In3ZnSr2 (space group Cm), at the lattice parameters of Sr2MgIn3 by TPSS => density of electronic states g(E) within roughly 0.2 eV on either side of the Fermi level 0.396 states/eV per atom
CaZn3Ga (space group I4mm) by PET-OMat-S (machine-learned potential) => heat of formation -0.29 eV per atom
Na3UO4 (space group I4/mmm) by r2SCAN+SOC => total magnetic moment per atom 0.12 μB per atom
Ba3BN3 (space group P4/mmm) by rev-vdW-DF2 (remark: doubtful: it includes the strain energy of another functional's geometry) => heat of formation -0.95 eV per atom
AgCu (space group Fd-3m) by PBEsol => lowest optical-branch frequency at the BZ center (negative for an imaginary mode) 70.35 cm^-1, e-ph coupling constant 0.181, 300 K electron mean free path 30.52 nm
ZnMg6O7 (space group R-3m), 2 GPa by HSE06 => calculated smallest direct gap 5.492 eV
Al2GaZr (space group I4/mmm), 10 GPa by MACE-MPA-0 (machine-learned potential) (remark: without LO-TO splitting) => top zone-centre optical mode 336 cm^-1
P4SeTe5 (space group C2/m) by PET-OMat-S (machine-learned potential) => bulk modulus B 32 GPa
Ni5Ta (space group P-62m), -4.5% strain along the [0001] axis, no transverse cell relaxation by OFR2 => calculated band gap Eg 0.00 eV
YCu2Al3 (space group P6/mmm) by PET-OMAD-S (machine-learned potential) => lowest optical-branch frequency at the BZ center (negative for an imaginary mode) 124.2 cm^-1
InAgNiAu (space group F222) by SevenNet-0 (machine-learned potential) => highest zone-center phonon frequency of the computed cell 166.7 cm^-1, ΔH_mix relative to AuAg2In (I-4m2) and AuNi2In (I-4m2) 52.33 meV per atom
Hf3Ge3N8 (space group R-3m), -3% equibiaxial strain in (11-20) by r2SCAN (remark: without LO-TO splitting) => top zone-centre optical mode 897 cm^-1